Simulation summary

SFCl → SF + Cl (gas phase) by B2GP-PLYP-D3(BJ)//ωB97X-D3(BJ) (remark: not checked against measurements) → BDE at 0 K 2.67 eV
gas-phase dissociation EtCp → C5H4 (SMILES [C]1C=CC=C1) + C2H5, parent molecule: ethylcyclopentadienyl radical by B2GP-PLYP-D3(BJ)//ωB97X-D3(BJ) (remark: not checked against measurements) → BDE at 0 K 4.38 eV
gas-phase dissociation MoMeCl3 → MoMeCl2 + Cl by PBE0-D3(BJ)//ωB97X-D3(BJ) (remark: not checked against measurements) → BDE at 0 K 3.76 eV
gas-phase dissociation In(SiMe3)Cl2 → InCl2 + SiMe3 by ωB97M-V//ωB97X-D3(BJ) (remark: not checked against measurements) → BDE at 0 K 2.92 eV